| Crystal | Symmetry | System | Functional | Remark | Result |
|---|---|---|---|---|---|
| (101) surface of α-cristobalite SiO₂ with a single-silanol density of 4.9 nm⁻² | - | surface Si atom (bonded to 3 O, and to F of the adsorbate; 1.8 Å below the adsorbate-free surface's top heavy atom) beside reacted PF5 (split into F4HOP (with OH from the slab, with no bond to the surface) and F (on Si)), coverage = 0.61/nm2 | r²SCAN on r²SCAN+rVV10 geometries | other products may be lower | initial-state Bader charge of Si (no core hole) 3.24 e; q_Bader(Si) with the core hole (hole charge included) 3.54 e |
| Si(100)-(2×1) with the dangling bond of every dimer atom saturated by one Cl | - | surface Si atom (bonded to Cl and 2 Si, and to Cl of the adsorbate; 2.0 Å below the adsorbate-free surface's top heavy atom) beside reacted Cl2 (split into 2 × Cl (on Si)), coverage = 0.85/nm2 | r²SCAN on r²SCAN+rVV10 geometries | other products may be lower | initial-state Bader charge of Si (no core hole) 1.23 e; q_Bader(Si) with the core hole (hole charge included) 0.33 e |
| 4H-silicon carbide | P6₃mc | Al on the Si site neighboring a vacant C site, 4H polytype, charge +1, on the C site with 4 Si at 1.89 Å and the Si site with 4 C at 1.88 to 1.89 Å, atom: Si with 3 C at 1.86 Å, 2.0 Å from the defect | DFT-r2SCAN | the vacancy's electrons may be shared out unevenly | ground-state partial charge on silicon from Bader analysis 2.14 e; Δq_Bader(Si) relative to the pristine bulk -0.59 e |
| β-silicon nitride | P6₃/m | interstitial O atom neighboring an interstitial O atom, 0 charge state, on the nitrogen site with 3 silicon neighbors between 1.73 and 1.74 Å | DFT-r2SCAN | - | Si Bader charge (one atom, 3.6 Å from the defect center) 3.07 e; Si Bader charge (one atom, 4.0 Å from the defect center) 3.05 e; N Bader charge (one atom, 4.5 Å from the defect center) -2.30 e |